Computed values

[DFT (r2SCAN)] full-Heusler Ru2TiGe, (331)-oriented surface: surface energy per unit area = 2.74 J/m²